Pb4S3Te [R3m, No. 160] | hybrid DFT (HSE06) | theoretical smallest direct gap 2.036 eV
aluminium nitride (AlN), shear strain of +1.5% between the [1-100] and [11-20] directions | r2SCANh | theoretical smallest direct gap 5.645 eV [lab value: unstrained AlN (hexagonal, P63mc): band gap 6.3 eV]
BeZn3S4 [P3m1, No. 156] | MGGAC | theoretical smallest direct gap 3.841 eV
SnHfSi2O8 [C2/m, No. 12], lattice fixed to that of SnGeSi2O8 | hybrid DFT (HSE06) | theoretical smallest direct gap 5.502 eV
CdHgZnS3 [Pmm2] | hybrid DFT (HSE06) | theoretical smallest direct gap 1.662 eV
Cd4HgSeTe4 [I-4, No. 82], under uniaxial strain of +2.4% in the [110] direction | hybrid DFT (HSE06) | theoretical smallest direct gap 1.085 eV | energy relative to the unstrained cell 2.120 meV/atom | uniaxial stress, positive in tension 0.849 GPa
ZnGaAsS [R3m] | WC | theoretical smallest direct gap 0.866 eV
Ba2Sr2Ca4Si3Ge [I4mm, No. 107] | DFT (r2SCAN) | theoretical smallest direct gap 0.497 eV
lead zirconium oxide (PbZrO3) [P21/m, No. 11] | hybrid DFT (HSE06) | theoretical smallest direct gap 4.140 eV
aluminium arsenate (AlAsO4) [F-43m, No. 216] | DFT-PBEsol | theoretical smallest direct gap 4.044 eV
ZnHg3TeSe3 [Cm, No. 8] | hybrid DFT (HSE06) | theoretical smallest direct gap 0.361 eV
Mg2Hg2Se3Te [R3m], +1% biaxial strain in the (11-20) plane | hybrid DFT (HSE06) | theoretical smallest direct gap 0.756 eV | energy relative to the unstrained cell 1.375 meV/atom | mean in-plane stress, positive in tension 0.747 GPa